DFT results

Within HSE, the (110) surface of ScHfAu4 (P4/mmm) (7.5 Å film) is found to have a mean density of states in a window of roughly ±0.2 eV centred on E<sub>F</sub> of 0.485 states/eV per atom.
A film, in (110) orientation, of Cu<sub>2</sub>RhHf<sub>3</sub> (film thickness ~9 Å, {110}-oriented with respect to the parent cubic axes, Au in place of the outermost Cu) was studied in LDA (VWN), where its mean density of states in a window of roughly ±0.2 eV centred on E<sub>F</sub> equals 0.894 states/eV per atom.
Within HSE12, a (110) slab of SnRh<sub>2</sub> (Pnma) (8.4 Å thick layer) is found to have a mean density of states in a window of roughly ±0.2 eV centred on E<sub>F</sub> of 0.420 states/eV per atom.
Within r2SCAN+rVV10, a (100) slab of Cu<sub>4</sub>Ni<sub>3</sub> (C2/m) (16.1 Å thick layer) is found to have a mean density of states in a window of roughly ±0.2 eV centred on E<sub>F</sub> of 0.737 states/eV per atom, an electron spin polarization in an energy window around E<sub>F</sub> of -49.88 % and a maximum local spin moment of 0.799 Bohr magnetons.
Within r2SCAN+SOC, the (10-10) surface of Zr6CuTe2 (P-62m) (19.7 Å film) is found to have a mean density of states in a window of roughly ±0.2 eV centred on E<sub>F</sub> of 0.927 states/eV per atom.
Within GGA-PBEsol, ZnRh<sub>2</sub> (I4/mmm) is found to have a mean density of states in a window of roughly ±0.2 eV centred on E<sub>F</sub> of 1.242 states/eV per atom and an average band velocity magnitude at E<sub>F</sub> of 2.909 10⁵ m/s.
A (110) slab of Al<sub>3</sub>CuRu<sub>2</sub> (P4/mmm) (8.6 Å thick layer) was studied in r2SCAN+SOC, where its mean density of states in a window of roughly ±0.2 eV centred on E<sub>F</sub> equals 0.450 states/eV per atom.
Within PBEsol+SOC, FeYGe (I4/mmm) is found to have a mean density of states in a window of roughly ±0.2 eV centred on E<sub>F</sub> of 0.500 states/eV per atom, a maximum local spin moment of 0.333 Bohr magnetons and a maximum on-site orbital magnetic moment (absolute value) of 0.018 Bohr magnetons.
Within GGA-PBEsol, a (100) slab of Pt<sub>2</sub>FeW (I4/mmm) (5.7 Å thick layer) is found to have a mean density of states in a window of roughly ±0.2 eV centred on E<sub>F</sub> of 0.993 states/eV per atom, an electron spin polarization in an energy window around E<sub>F</sub> of -21.52 % and a maximum local spin moment of 2.944 Bohr magnetons.
Ba<sub>2</sub>N (R-3m) was studied in GGA-PBEsol, where its mean density of states in a window of roughly ±0.2 eV centred on E<sub>F</sub> equals 0.666 states/eV per atom and its average band velocity magnitude at E<sub>F</sub> equals 2.782 10⁵ m/s.
A (10-10) slab of Al<sub>3</sub>FeTi<sub>2</sub> (P6<sub>3</sub>/mmc) (4.4 Å thick layer) was studied in GGA-PBEsol, where its mean density of states in a window of roughly ±0.2 eV centred on E<sub>F</sub> equals 0.900 states/eV per atom, its electron spin polarization in an energy window around E<sub>F</sub> equals 4.82 % and its maximum local spin moment equals 0.474 Bohr magnetons.
A film, in (001) orientation, of Ni<sub>2</sub>Co (approx. thickness 10 Å, Ru instead of the outermost Ni) was studied in r²SCAN, where its mean density of states in a window of roughly ±0.2 eV centred on E<sub>F</sub> equals 0.842 states/eV per atom, its electron spin polarization in an energy window around E<sub>F</sub> equals -64.00 % and its maximum local spin moment equals 2.079 Bohr magnetons.
Within DFT-LDA, a (100) slab of NiCuSrP<sub>2</sub> (I-4m2) (8.0 Å thick layer) is found to have a mean density of states in a window of roughly ±0.2 eV centred on E<sub>F</sub> of 0.507 states/eV per atom.
A film, in (10-10) orientation, of PbZnCa (approx. thickness 12 Å, Ga instead of the outermost Zn) was studied in r²SCAN, where its mean density of states in a window of roughly ±0.2 eV centred on E<sub>F</sub> equals 0.531 states/eV per atom.
The (100) surface of ThCo2P2 (P4/nmm) (8.0 Å film) was studied in r²SCAN, where its mean density of states in a window of roughly ±0.2 eV centred on E<sub>F</sub> equals 0.544 states/eV per atom, its electron spin polarization in an energy window around E<sub>F</sub> equals 31.00 % and its maximum local spin moment equals 0.656 Bohr magnetons.
Within HSE, a (100) slab of Sc<sub>3</sub>SiSe<sub>2</sub> (Immm) (7.6 Å thick layer) is found to have a mean density of states in a window of roughly ±0.2 eV centred on E<sub>F</sub> of 0.377 states/eV per atom.